Zr₂Sc₂C₃ (C2/m)
functional: r2SCAN
remark: the magnetic order is undecided
net spin moment: 0.05 μ_B/atom

RuZr₂Sb₂ (F4̄3m)
functional: r2SCAN
net spin moment: 0.00 μ_B/atom

GaNi₂Fe₉ (P3̄m1)
functional: r2SCAN
net spin moment: 2.16 μ_B/atom

In₅SbAs₂P₂ (C2)
functional: r2SCAN+rVV10
net spin moment: 0.00 μ_B/atom

Re₂La₂O (Fd3̄m)
functional: r2SCAN
net spin moment: 0.00 μ_B/atom

CrGeSbO6 (P42nm)
functional: r2SCAN+U
net spin moment: 0.00 μ_B/atom

AlRbTe₂ (I4/mcm)
functional: r2SCAN+rVV10
net spin moment: 0.00 μ_B/atom

BaSnTeIF (P4/nmm)
functional: optB86b-vdW
net spin moment: 0.00 μ_B/atom

HfCuNaSe₃ (P2₁/m)
functional: r2SCAN
net spin moment: 0.00 μ_B/atom

Hf2ZnSbAs2 (P-4m2)
functional: LDA
net spin moment: 0.00 μ_B/atom

bowieite (Rh₂S₃)
functional: r2SCAN+rVV10
net spin moment: 0.00 μ_B/atom

ReSbSiO₈ (C222₁)
functional: r2SCAN+rVV10
net spin moment: 0.00 μ_B/atom